Computed values

At the DFT-PBEsol level, a (100)-oriented surface of Ti₃GaAl₂ in C2/m (8.4 Å film) shows a density of states within about 0.2 eV of the Fermi level of 1.227 states/eV per atom.

At the HSEsol+SOC level, a (110)-oriented surface of IrRh₂Pt in P4/mmm (3.8 Å film) shows a density of states within about 0.2 eV of the Fermi level of 0.993 states/eV per atom.